Calculations on In₄Al₄As₃Sb₅ (space group Pmm2) with DFT (PBEsol) (remark: doubtful: the gap is so narrow that the bands may be inverted) yield a hole eff. mass (directional harmonic avg.) of 0.065 m0.
With revPBE+SOC, we obtain for double perovskite strontium magnesium tungstate (space group I4/m) ((001) plane strained biaxially by -1%) (remark: doubtful) a hole eff. mass (directional harmonic avg.) of 2.134 m0.
With DFT (LDA), we obtain for Sc₂InAlO₆ (space group R3) ((0001) plane strained biaxially by -1%) a hole eff. mass (directional harmonic avg.) of 1.513 m0.
Calculations on cubic aluminum nitride (space group F4̄3m) ((111) plane strained biaxially by -1%) with PW91 yield a hole eff. mass (directional harmonic avg.) of 0.672 m0, a strain-induced change in total energy of 3.386 meV per atom and an average of the two in-plane principal stresses (tension taken as positive) of -5.042 GPa.
Calculations on ZrSnO₄ (space group C2) with DFT (PBE) (remark: doubtful) yield a hole eff. mass (directional harmonic avg.) of 3.546 m0.
With DFT (PBEsol), we obtain for cubic SnTiO3 (space group Pm-3m) (on the lattice of PbTiO3) a hole eff. mass (directional harmonic avg.) of 0.342 m0.
With DFT (PBEsol), we obtain for CsNaF₂ (space group R3̄m) (remark: doubtful) a hole eff. mass (directional harmonic avg.) of 2.254 m0.
With PBE+D3(BJ), we obtain for SnCdO₂ (space group P4mm) (in the SnZnO₂ lattice) a hole eff. mass (directional harmonic avg.) of 0.831 m0.
With DFT (PBE), we obtain for Cs₂RbGe₃I₉ (space group P3̄m1) a hole eff. mass (directional harmonic avg.) of 0.065 m0, a Hill shear modulus of 10.37 GPa, a Young's modulus E in the Hill approximation of 26.11 GPa, a stiffness matrix element C11 of 31.23 GPa and a stiffness matrix element C12 of 10.19 GPa.
With AM05, we obtain for SnGe₃SeTe₃ (space group Cm) ((001) plane strained biaxially by +1%) a hole eff. mass (directional harmonic avg.) of 0.268 m0.
With DFT (PBEsol), we obtain for Mg2Cd3S4Te (space group I-4m2) a hole eff. mass (directional harmonic avg.) of 0.536 m0, a Hill shear modulus of 16.33 GPa, a Young's modulus E in the Hill approximation of 44.56 GPa, a stiffness matrix element C11 of 86.16 GPa and a stiffness matrix element C12 of 36.59 GPa.
Calculations on CdZnTe2 (space group R3m) (+3.38% shear strain between [1-100] and [11-20]) with DFT (PBEsol) yield a hole eff. mass (directional harmonic avg.) of 0.166 m0, a strain-induced change in total energy of 2.195 meV per atom and a σ_shear of 0.671 GPa.